Calculated properties

ordered Ba$_{0.5}$Ca$_{0.5}$Ge$_{2}$O$_{5}$ in P1 by DFT-r2SCAN → average high-frequency dielectric constant 3.679, directionally averaged long-wavelength refractive index 1.918
ordered SrSiAs$_{1.5}$P$_{0.5}$ in C2 by DFT-r2SCAN → average high-frequency dielectric constant 9.153, directionally averaged long-wavelength refractive index 3.025
RhRbSe$_{2}$ in R-3m by DFT-PBEsol (remark: doubtful) → average high-frequency dielectric constant 12.82, mean κ$_{lat}$ (T = 300 K) 4.632 W/m-K, lattice thermal conductivity κ$_{⊥}$ (normal to c) at 300 K 5.810 W/m-K, κ$_{ph}$ ∥ c at 300 K 2.277 W/m-K, average κ$_{L}$ at 300 K (isotopically pure) 4.690 W/m-K, directionally averaged long-wavelength refractive index 3.580
Ag$_{3}$PS$_{4}$ in Pmn2$_{1}$, -0.5% biaxial strain in the (100) plane by DFT-PBEsol (remark: doubtful) → average high-frequency dielectric constant 7.882, directionally averaged long-wavelength refractive index 2.808
AgYBaSTeSe in Cmc2$_{1}$ by DFT-PBEsol → average high-frequency dielectric constant 8.204, directionally averaged long-wavelength refractive index 2.864
In$_{2}$Ba$_{3}$O$_{6}$ in I4/mmm, -2% biaxial strain in the (110) plane by r2SCAN+D3(BJ)-ATM → average high-frequency dielectric constant 4.271, directionally averaged long-wavelength refractive index 2.067
ordered Cd$_{0.5}$Zn$_{0.5}$S$_{0.25}$Se$_{0.75}$ in P3m1 by DFT-PBEsol (remark: doubtful) → average high-frequency dielectric constant 7.209, mean κ$_{lat}$ (T = 300 K) 5.398 W/m-K, lattice thermal conductivity κ$_{⊥}$ (normal to c) at 300 K 6.072 W/m-K, κ$_{ph}$ ∥ c at 300 K 4.049 W/m-K, average κ$_{L}$ at 300 K (isotopically pure) 5.571 W/m-K, directionally averaged long-wavelength refractive index 2.685
KHS in R3m by DFT-PBEsol → average high-frequency dielectric constant 2.987, directionally averaged long-wavelength refractive index 1.728, refractive index difference n$_{e}$ − n$_{o}$ -0.063